Q: What does ωB97M-V//ωB97X-D3(BJ) give for gaseous GeMeBr (name: bromo(methyl)germanium)?
A: The weight of Ge-centered 4p orbitals in the vertical-ionization hole orbital is 30 %, the weight of Br-centered 4p orbitals in the vertical-ionization hole orbital is 24 %, the weight of C-centered 2p orbitals in the vertical-ionization hole orbital is 19 %, the weight of Ge-centered 4s orbitals in the vertical-ionization hole orbital is 19 % and the hole-orbital RMS radius (vertical ionisation) is 2.0 Å.

Q: What does ωB97M-V//ωB97X-D3(BJ) give for gaseous GeMe(CF3) (name: methyl(trifluoromethyl)germanium)?
A: The weight of Ge-centered 4p orbitals in the vertical-ionization hole orbital is 45 %, the weight of Ge-centered 4s orbitals in the vertical-ionization hole orbital is 20 %, the weight of C-centered 2p orbitals in the vertical-ionization hole orbital is 17 %, the weight of F-centered 2p orbitals in the vertical-ionization hole orbital is 8 % and the hole-orbital RMS radius (vertical ionisation) is 1.8 Å.